PBEsol run on TiCo8 (I4/mmm, tetragonal) finished: net magnetization = 1.16 μ_B/atom